{"compound": "BaPbTa2O6", "space_group": "P4/mmm", "method": "MACE-MPA-0 (machine-learned potential)", "volume [A^3/atom]": 14.0}
{"compound": "MgTl2CdF6", "space_group": "P4/mmm, tetragonal", "system": "at 12 GPa", "method": "GAM", "volume [A^3/atom]": 14.4}